DFT results

r2SCAN gives a neutral vacancy on the Sb sublattice (V_Sb) in Mn₂Pd₅Sb [#55] (32-atom cell) a DOS within ~0.4 eV of E_F of 0.291 states/eV per atom, a M_tot per cell of 0.000 μB and a largest local magnetic moment (spin contribution) of 4.229 μB.